Calculated properties

Calculations on LiZr3Al2N in #227 with DFT-r2SCAN yield a density of 5.00 g/cm³, an energy above competing phases of 49 meV/atom, a cohesive energy of 5.21 eV/atom and a states at Fermi level of 0.69 per eV per atom.

With r2SCAN+rVV10, we obtain for K2TiS3 in #15 a magnetic moment of 0.00 μB per atom.

With r2SCAN+rVV10, we obtain for Rb2MgSiTe2Se2 in #42 a formation energy of -1.04 eV per atom.

With r2SCAN+rVV10, we obtain for AgBeAlTe3 in #8 a formation energy of -0.39 eV per atom.